Simulation summary

When TbMnWO₆ [P2₁/c] is calculated with r2SCAN+U, the E_form is -2.7 eV/atom.

We ran DFT (r2SCAN) on GdPt₃Cd₄ [Immm] and found that its E_form is -0.5 eV/atom.